Simulation summary

Formula & Space group & Functional & Bulk modulus K [GPa] & lab value \\
\hline
CrCuF6 & R-3, No. 148 & r²SCAN+U & 57 & - \\
MoZr4C5 & R-3m, No. 166 & PBEsol & 259 & - \\
wurtzite CoO & P63mc & r²SCAN+U & 144 & CoO (NaCl type, Fm-3m): bulk modulus 185 GPa \\
Ga4Pd6Ra & P-6m2, No. 187 & r2SCAN & 116 & - \\
U2Y3O10 & C2/m, No. 12 & r²SCAN+rVV10 & 200 & - \\
Al2Hf3 & P42/mnm, No. 136 & r2SCAN & 122 & - \\
Ga2MgLi & I4/mmm, No. 139 & r²SCAN+rVV10 & 53 & - \\
NiCeC2 & Amm2, No. 38 & r2SCAN & 140 & - \\